With r2SCAN+rVV10 with HSE06 band edges, we obtain for the Cs2O(0001)/Si(111) heterointerface a valence offset (film less substrate) of 0.0363 eV and a conduction offset (film less substrate) of 1.19 eV.

With r2SCAN+rVV10 with HSE06 band edges, we obtain for the CaMg2N2(0001)/Ge2As2Te5(0001) heterointerface a valence offset (film less substrate) of -0.0513 eV and a conduction offset (film less substrate) of 2.80 eV.

Calculations on the Ge(110)/ScAl3N4(010) [wurtzite (11-20)] heterointerface with r2SCAN+rVV10 with HSE06 band edges yield a valence offset (film less substrate) of 2.94 eV and a conduction offset (film less substrate) of -1.43 eV.

With r2SCAN+rVV10 with HSE06 band edges, we obtain for P21/c Bi2O3(10-1) on Cmc21 Cs2S3(010) a valence offset (film less substrate) of -0.992 eV and a conduction offset (film less substrate) of -0.349 eV.

With r2SCAN+rVV10 with HSE06 band edges, we obtain for the Bi2Te3(0001)/NdNbO4(010) heterointerface (remark: 4f levels left out) a valence offset (film less substrate) of 2.54 eV and a conduction offset (film less substrate) of -2.38 eV.

With r2SCAN+rVV10 with HSE06 band edges, we obtain for the cubic La2O3(110)/CsCl(110) heterointerface a valence offset (film less substrate) of 1.08 eV and a conduction offset (film less substrate) of -0.600 eV.

Calculations on the LaOS(110)/GaS(0001) heterointerface with r2SCAN+rVV10 with HSE06 band edges yield a valence offset (film less substrate) of 1.94 eV and a conduction offset (film less substrate) of 2.17 eV.

Calculations on the CaCN2(01-12)/LiF(100) heterointerface with r2SCAN+rVV10 with HSE06 band edges yield a valence offset (film less substrate) of 4.17 eV and a conduction offset (film less substrate) of -2.83 eV.

With r2SCAN+rVV10 with HSE06 band edges, we obtain for the PbI2(0001) [4H polytype]/Si(111) heterointerface a valence offset (film less substrate) of -1.67 eV and a conduction offset (film less substrate) of -0.583 eV.

With r2SCAN+rVV10 with HSE06 band edges, we obtain for the CaH2(011)/GaAs(110) heterointerface a valence offset (film less substrate) of -2.20 eV and a conduction offset (film less substrate) of 0.621 eV.

Calculations on the Ag2BaSnS4(001)/monoclinic BiVO4(11-1) heterointerface with r2SCAN+rVV10 with HSE06 band edges yield a valence offset (film less substrate) of 1.90 eV and a conduction offset (film less substrate) of 0.0842 eV.

Calculations on the SrS(100)/RbLaO2(10-14) heterointerface with r2SCAN+rVV10 with HSE06 band edges yield a valence offset (film less substrate) of 0.146 eV and a conduction offset (film less substrate) of -1.18 eV.

With r2SCAN+rVV10 with HSE06 band edges, we obtain for the MgF2(110)/LiBr(110) heterointerface a valence offset (film less substrate) of -3.43 eV and a conduction offset (film less substrate) of 0.0674 eV.

Calculations on R-3m RbHoS2(11-20) on Pnma GeSe(100), fit 2 with r2SCAN+rVV10 with HSE06 band edges (remark: 4f levels left out) yield a valence offset (film less substrate) of -1.14 eV and a conduction offset (film less substrate) of 0.684 eV.

Calculations on the ZnSiO3(010)/hexagonal MoTe2(0001) heterointerface, fit 2 with r2SCAN+rVV10 with HSE06 band edges yield a valence offset (film less substrate) of -3.01 eV and a conduction offset (film less substrate) of 1.34 eV.

With r2SCAN+rVV10 with HSE06 band edges, we obtain for P4/nmm WO3(001) on Pmc21 AlGaN2(100) [wurtzite (11-20)] a valence offset (film less substrate) of -1.65 eV and a conduction offset (film less substrate) of -4.37 eV.

With r2SCAN+rVV10 with HSE06 band edges, we obtain for the AgAlO2(10-10)/AlAs(110) heterointerface a valence offset (film less substrate) of -1.78 eV and a conduction offset (film less substrate) of -0.884 eV.

Calculations on the SnSe(010) [Cmcm]/InGaO3(11-20) heterointerface with r2SCAN+rVV10 with HSE06 band edges yield a valence offset (film less substrate) of 2.96 eV and a conduction offset (film less substrate) of 0.157 eV.

Calculations on the BaF2(111)/SrV2O6(100) heterointerface with r2SCAN+rVV10 with HSE06 band edges yield a valence offset (film less substrate) of 0.798 eV and a conduction offset (film less substrate) of 5.43 eV.

Calculations on the cubic HfO2(111)/hexagonal CuI(10-10) heterointerface with r2SCAN+rVV10 with HSE06 band edges yield a valence offset (film less substrate) of -2.97 eV and a conduction offset (film less substrate) of -0.136 eV.

With r2SCAN+rVV10 with HSE06 band edges, we obtain for P312 SrGeTeO6(11-20) on P42/mnm TiO2(101) a valence offset (film less substrate) of -1.68 eV and a conduction offset (film less substrate) of 0.194 eV.

Calculations on the Na2HgO2(001)/TiO2(100) [P42/mnm] heterointerface with r2SCAN+rVV10 with HSE06 band edges yield a valence offset (film less substrate) of 2.18 eV and a conduction offset (film less substrate) of 1.60 eV.

Calculations on R-3c Ga2O3(01-12) on Cm AlGa3N4(010) [wurtzite (11-20)] with r2SCAN+rVV10 with HSE06 band edges yield a valence offset (film less substrate) of -1.28 eV and a conduction offset (film less substrate) of -0.376 eV.

Calculations on the AlSb(110)/SrSe(100) heterointerface, fit 2 with r2SCAN+rVV10 with HSE06 band edges yield a valence offset (film less substrate) of 1.15 eV and a conduction offset (film less substrate) of -0.239 eV.